Simulation summary

Within r2SCAN, cleavage along a (111) plane doped with Ru at Cu sites in cubic copper [Fm$\bar{3}$m] (ruthenium sheet concentration 18.09/nm², equivalent to 1 in each primitive planar cell, neutral supercell, split at an interlayer distance of 2.06 Å) (remark: not checked against measurements) is found to have a relaxed cleavage energy (sum over both faces) of 3.66 J m-2. O on N's site with added H near the interface of pseudomorphic Al0.25Ga0.75N on GaN(0001) (4.2 Å deep in GaN, interface 1, Ga-face (0001) GaN/Al$_{0.25}$Ga$_{0.75}$N) was studied in HSE06 (remark: one site in one model; the passivant doesn't stay bonded at the defect; not checked against measurements), where its passivation reaction energy E$_{r}$ (products minus reactants) using H$_{2}$ molecules as the reference, with the Fermi level halfway between the GaN band edges equals 1.26 eV. Within HSE06, the Ar interstitial ($\mathrm{Ar_{i}}$) in aluminum antimonide (remark: a lower state may be missing; this method missed its lab check) is found to have an only stable charge state q of 0.00 e. The recoil ejection of As from the surface of uncovered In$_{0.5}$Ga$_{0.5}$As(110) substrate (0 K, 1.46 nm² cell, As kicked outward along the normal, 2 As-Ga and 1 As-In bonds to the surface, 0.18 Å below the topmost atom) was studied in r2SCAN molecular dynamics (remark: not checked against measurements; a weaker kick sends it skimming sideways, and might free it in the end), where its recoil energy at the ejection threshold equals 7.39 eV and its threshold recoil energy as a multiple of the removal energy without relaxation equals 1.34. Within r2SCAN molecular dynamics, the recoil ejection of HfCl4 from the surface of initially bare amorphous HfO$_{2}$ surface modified by 7.5 added HCl per nm² (recoil of 4.046 eV along the outward normal given to the entire HfCl$_{4}$ group with the ligands it shares with neighbours, 2 Hf–Cl and 2 Cl–Hf surface bonds, Hf 2.09 Å beneath the top atom, cell area 1.19 nm², 0 K, one trajectory) (remark: may be off, as the trajectory didn't conserve energy well; a learned potential made the glass) is found to have a restoring force on HfCl$_{4}$ at 34.3 fs of 2.52 eV/Å, a restoring force on HfCl$_{4}$ at 74.8 fs of 1.73 eV/Å, a restoring force on HfCl$_{4}$ at 125.8 fs of 1.19 eV/Å, a restoring force on HfCl$_{4}$ at 188.8 fs of 0.77 eV/Å, a restoring force on HfCl$_{4}$ at 272.8 fs of 0.96 eV/Å and a restoring force on HfCl$_{4}$ at 397.3 fs of -0.16 eV/Å. Within RPBE on rescaled r2SCAN geometries, an additional O atom in a-W$_{39}$Si$_{23}$N$_{38}$ (mean across models, occupation ½ of the energetically most favourable site, ideal triplet O$_{2}$ gas) (remark: not checked against measurements; a most stable site has a host atom moved to another place, and a lower one may have been missed; a site's energy may be too low, if the glass itself settled; a cell of the glass isn't fully settled; a learned potential made the glass) is found to have a log₁₀[p$_{gas}$(25 °C)/bar] of -101.3, a log₁₀[p$_{gas}$(100 °C)/bar] of -79.0 and a log₁₀[p$_{gas}$(400 °C)/bar] of -39.5. An In atom (bonded to 6 O; to 5 O without the defect; 3.76 Å from the defect) at interstitial H (charge -1; as H on metal; nearest metals In at 1.8 Å, In at 2.2 Å, In at 2.8 Å, Ga at 3.6 Å and In at 3.6 Å) in amorphous In-Ga-Zn oxide (In:Ga:Zn = 3:1:1) was studied in r2SCAN (remark: not checked against measurements; a learned potential made the glass; the structure isn't a minimum in HSE06; usually not the lowest form at this charge; includes a lasting rearrangement of the glass; without the cell's charged background, about 0.2 eV higher per unit of positive charge; with the core hole its sign may differ), where its initial-state In 1s binding energy relative to the average for indium in the defect-free film equals 0.35 eV and its initial-state contribution to the In 1s binding energy shift, referenced to the same atom with no defect present equals -0.14 eV. The band of the O-H stretch of weakly hydrogen-bonded OH bonded to Hf and Si (one mode per cell) at the reacting site after the step O-HfI3* + NH3 → O-HfI2(NH2)* + HI (earlier: HfI4 binds at O-H and loses I as HI) on α-cristobalite SiO2(101) with 4.9 single silanols per nm² (1.6 nm² cell) was studied in PBEsol (remark: not checked against measurements; another conformer than in r2SCAN+rVV10; the product may have lower forms), where its out-of-plane IR intensity per cell equals 39 km/mol. bulk solid SeOF$_{2}$ (molecular crystal, space group Pca21, 4 formula units per primitive cell) was studied in PBE0-D4//rev-vdW-DF2 (remark: the same calculation in rev-vdW-DF2 missed its lab check on differences between like compounds; the crystal's bond lengths may be wrong, to judge by measurements), where its magnitude of the static lattice energy (vibrations neglected) equals 73.3 kJ mol⁻¹, its enthalpy of sublimation at 298 K equals 68.6 kJ mol⁻¹ and its D4 vdW part of the vibrationless sublimation energy equals 39.5 kJ mol⁻¹. Within HSE06 on r2SCAN geometries, a Zn atom (bonded to 4 O at 1.89 to 2.20 Å) in amorphous phase of In-Ga-Zn-O with 2:1:3 cation stoichiometry (melt-quench model no. 4, without defects) (remark: such values missed their lab check; a learned potential made the glass) is found to have an electric quadrupole interaction constant C_Q(⁶⁷Zn) of 29.5 MHz. Within LAK on r2SCAN geometries, an O atom (neighbours Ga at 1.89 Å (which has 4 O), Ga at 1.93 Å (4 O), Ga at 1.98 Å (4 O); 2.02 Å from the defect) at an O vacancy (charge +2; the missing O was bonded to 3 Ga; nearest metals Ga at 2.3 Å, Ga at 2.3 Å, Ga at 2.5 Å, Ga at 3.1 Å and Ga at 3.1 Å) in non-crystalline Ga$_{2}$O$_{3}$ (remark: such values missed their lab check; a learned potential made the glass) is found to have a C_Q(¹⁷O) of 4.84 MHz and a η$_{Q}$ of 0.61. Within r2SCAN with HSE06 band edges, substitutional Gd on the Cd site ($\mathrm{Gd_{Cd}}$) in zinc-blende cadmium sulphide [F$\bar{4}$3m] (under the most favourable growth conditions for the dopant, Δμ_Gd = -3.53 eV and Δμ_Cd = 0 eV relative to the elemental phases) (remark: the guest's 4f shell is frozen; not checked against measurements) is found to have a defect formation energy at the valence band maximum (q = +1) of -0.89 eV and a formation energy with the Fermi level at midgap of 0.17 eV. Re at the Σ5 (001) twist grain boundary in fcc Rh (one solute atom per 0.72 nm²) was studied in RPBE (remark: the same calculation in r2SCAN missed its lab check), where its energy change on moving the solute from a substitutional site in bulk Rh to the most stable segregation site equals -0.13 eV. Within RPBE, P-for-Si substitution at the CSL interface of tetragonal MoSi$_{2}$(110) and WC-type TaN(0001) (Ta-terminated) (1 solute per 0.71 nm², 4:9 surface unit cell match, twist angle 0.1°, TaN strain 2.8% and 2.5%) (remark: the same calculation in r2SCAN missed its lab check; an idealized interface, with no sites tried inside the TaN; the conductor would break within itself first) is found to have a Rice-Wang strengthening energy per solute atom (positive = strengthening, negative = embrittling), solute remaining on the MoSi$_{2}$ surface of 0.00 eV. A Si vacancy defect paired with substitutional N on the C site ($\mathrm{Vac_{Si}}$–$\mathrm{N_{C}}$) in 4H-silicon carbide (on a hexagonal C lattice site and a quasi-cubic Si lattice site, total spin moment 2 μB in the -1 charge state and 1 μB in the -2 charge state) was studied in HISS (remark: this method missed its lab check), where its E(−1/−2) - E$_{VBM}$ equals 2.64 eV and its E$_{CBM}$ - E(−1/−2) equals 1.04 eV. Within r2SCAN+rVV10, the etch step *Al + *OH + HCl(g) + H2O(g) → *Al-Cl + H2O(g) + H2O(g) (HCl turning OH into H2O, with H2O as the proton's relay) on hydroxylated α-Al$_{2}$O$_{3}$(0001) with 5.1 terminal and 5.1 bridging OH per nm² (simulation box with 1.37 nm² in-plane area) (remark: the saddle covers only a later part of the step) is found to have a zero-point correction to the activation barrier (from the start of the path) of -0.03 eV and a ZPE(TS) − ZPE(separated reactants) of 0.21 eV. Within binary-encounter-Bethe (BEB) theory on G0W0 levels//ωB97X-D3(BJ), gaseous SiCl2(OMe2) (name: dichloro(dimethyl ether)silicon) (remark: this method missed its lab check) is found to have a maximum total EI cross section of 18.4 Å². Within HISS, a silicon dangling bond back-bonded to three carbon atoms near the interface of SiO$_{2}$ on the polar basal faces of 4H-SiC (model #3) (0.6 Å into the 4H-SiC from interface 1, the Si face, (0001), of 4H-SiC against SiO2, total charge 0, reaction: Si• + HCl → Si-Cl + H) (remark: one path at one site in one model; not checked against measurements) is found to have a reaction energy referenced to isolated reactants, with the products fully separated of 0.05 eV. Within HISS, a N_3≡B configuration, B substituting for the dangling-bond Si, near the interface of Si$_{3}$N$_{4}$ on the polar Al$_{0.25}$Ga$_{0.75}$N faces (5.1 Å deep in a-Si$_{3}$N$_{4}$ on N-face Al$_{0.25}$Ga$_{0.75}$N (000$\bar{1}$), interface 2) (remark: one site in one model; not checked against measurements) is found to have a passivation reaction energy (negative if exothermic) exchanging atoms with α-rhombohedral B and Si (Fermi level at mid-gap of Al0.25Ga0.75N) of -1.43 eV. An O atom (bonded to 4 Ga; to 3 Ga without the defect; 3.50 Å from the defect) at an O vacancy holding one H (charge -1; as H on metal; the missing O was bonded to 3 Ga; nearest metals Ga at 1.6 Å, Ga at 1.7 Å, Ga at 2.2 Å, Zn at 3.3 Å and Ga at 3.5 Å) in Ga-Zn-O in the amorphous phase (Ga:Zn at. ratio 2:1) was studied in r2SCAN (remark: not checked against measurements; a learned potential made the glass; metals trap two of the electrons; without the cell's charged background, about 0.2 eV higher per unit of positive charge; with the core hole its sign may differ), where its initial-state O 1s binding energy relative to the average for oxygen in the defect-free film equals 0.28 eV and its initial-state contribution to the O 1s binding energy shift, referenced to the same atom with no defect present equals -0.14 eV. Within HSE06, a Ge dangling bond (backed by two Si and one Ge) with Sb in place of the Ge near the interface of SiO2 on relaxed Si0.5Ge0.5(001) (depth in Si$_{0.5}$Ge$_{0.5}$ = 0.9 Å, relative to interface 1) (remark: one site in one model) is found to have a net spin magnetic moment in charge state 0 of 0.00 μB, a Sb–Si bond length, the shortest bond of the Sb atom, in charge state 0 of 2.595 angstrom and a partial charge of the antimony atom from intrinsic atomic orbitals, charge state 0 of 0.05 e. Substitutional Ga on the Hf site paired with substitutional Ga on the Hf site ($\mathrm{Ga_{Hf}}$–$\mathrm{Ga_{Hf}}$) in HZO [Pc] (polar orthorhombic phase, Hf and Zr in alternate (001) planes, charge -1, spin 1/2, about C1 symmetry, nucleus: Ga with 6 O at 1.90 to 2.16 Å, part of the defect, 1.9 Å from the atom with the most spin) was studied in HSE06 (remark: this charge is never the stable one; the isotropic part lacks core polarization), where its ⁶⁹Ga A-tensor eigenvalue of least magnitude equals -112 MHz, its ⁶⁹Ga principal hyperfine coupling constant (second largest in magnitude) equals -114 MHz and its largest-magnitude principal value of the ⁶⁹Ga hyperfine tensor equals -116 MHz. thermal Mo ALD on Mo(321) with [MoO$_{2}$(acac)2] as precursor and NH$_{3}$ as co-reactant (doses: 10 Pa for 2 s then 100 Pa for 10 s, with 5 s purges, acac: acetylacetonate) was studied in a mean-field microkinetic model on rev-vdW-DF2 (worse than guessing on published processes) (remark: this model missed its lab check; every site acts as a step edge in the model; the precursor already loosens a ligand as it lands; the model has no sink for the precursor's carbon, so any that stays limits growth; saturation is unsure, as dense layers rebuild the surface; no growth of Mo, with solid C favoured; that may be false, as this functional puts deposition too far uphill), where its net Mo growth per cycle at 100 °C equals 0.00 atoms/nm², its net Mo growth per cycle at 200 °C equals 0.00 atoms/nm², its net Mo growth per cycle at 300 °C equals 0.00 atoms/nm² and its net Mo growth per cycle at 400 °C equals 0.00 atoms/nm². O$_{2}$ on bare t-W$_{2}$N(001) (β-Mo$_{2}$N structure type) (associative (non-dissociative) adsorption at 0.68 nm⁻²) was studied in r2SCAN+rVV10 (remark: the program warned about an electronic state; the surface is metastable, as it has a lower form; at best metastable, as a reacted form is lower in r2SCAN+rVV10), where its adsorption-induced deformation energy of the surface equals 0.33 eV, its ΔE$_{def}$ of the adsorbate equals 1.57 eV, its interaction energy between the distorted adsorbate and distorted surface equals -5.72 eV, its nonlocal dispersion component of E$_{ads}$ equals -0.17 eV, its adsorption-induced change in zero-point energy equals 0.04 eV and its highest normal-mode wavenumber of the adsorbate in the harmonic approximation equals 585 cm-1.